KLa$_{2}$NbO$_{6}$ (C2/m), -2% biaxial strain in the (001) plane / PET-MAD-S 1.6 (machine-learned potential) (remark: without LO-TO splitting) / highest optical phonon frequency at Γ: 762 cm^-1
Mg3Sb2 (P-3m1), +1% uniaxial strain along [0001] / DFT-r2SCAN (remark: without LO-TO splitting) / highest optical phonon frequency at Γ: 249 cm^-1